Computed values

At the DFT (r2SCAN) level, Si substituting for In (site 5 of 5) in In5AlAs6 in Pm (1 in 10) shows an a-axis length of 7.368 Å, a b of 4.254 Å, a c-axis lattice parameter of 10.37 Å, an avg. dopant–NN distance (4 neighbors) of 2.429 Å and a relative change in volume per atom of -1.328 %.

According to DFT (r2SCAN), a Sn_Sb center in Cd2La2PSbO2 in P4mm (substituted fraction x = 1/4) has an a-axis length of 4.245 Å, a c-axis lattice parameter of 9.572 Å, an avg. dopant–NN distance (4 neighbors) of 2.894 Å and a relative change in volume per atom of 0.206 %.

At the DFT (r2SCAN) level, a V_Co^× center in strontium cobalt tungstate in P21/c (40-atom supercell, referenced to the pure elements) (remark: doubtful: the cell isn't fully relaxed) shows an E_form of 3.1 eV.

According to r2SCAN+D3(BJ), a V_Hf^× center (next to 5 Bi, 3 Hf and 1 Ti) in ordered Hf0.75Ti0.25Bi in Pmmn (32-site supercell) has an average outward relaxation of the first-neighbor shell around the defect of -0.091 Å and a maximum atomic displacement in the host lattice of 0.339 Å.